Computed values

## MnRhZn6 (Fm-3m)
r2SCAN results
d_NN(Mn–Zn): 2.68 Å
d_NN(Rh–Zn): 2.68 Å

## Sc3BBi (#221)
r2SCAN results
d_NN(Sc–B): 2.34 Å
d_NN(Sc–Bi): 3.31 Å

## K2PbCl8 (#12)
r2SCAN+rVV10 results
Cl–Cl nearest-neighbor distance: 2.05 Å
d_NN(Pb–Cl): 2.53 Å
d_NN(K–Cl): 3.06 Å

## SrNiSn (#129)
r2SCAN results
d_NN(Ni–Sn): 2.60 Å
d_NN(Sr–Ni): 3.22 Å